Calculated properties

crystal & symmetry & theory & result \\
\hline
beta-BiFeO3 & Pnma & UppASD on a fit to orders in HSE06 & antiferromagnetic ordering temperature T_N taken for the spin dynamics 641 K; maximum magnon frequency ν$_{max}$ (T = 300 K) 14.4 THz; line width Δν of the topmost magnon mode at room temperature 1.3 THz \\
Ba3FeNb2O9 & P-3m1 & UppASD on a fit to orders in HSE06 & antiferromagnetic ordering temperature T_N taken for the spin dynamics 6.0 K \\